{"formula": "α-cristobalite SiO2(101) with 4.9 single silanols per nm²", "case": "band of the symmetric C-H stretch of CH3 bonded to Si (3 modes per cell) at the reacting site before the step O-SiMe3* + SiH2Cl2 → O-SiH2Cl* + SiMe3Cl (earlier: SiMe3(NMe2) binds at O-H and loses NMe2 as HNMe2), 1.6 nm² cell", "xc": "DFT (PBEsol)", "remark": "such values missed their lab check in r2SCAN+rVV10", "harmonic band position averaged over modes with intensities as weights [1/cm]": 2945}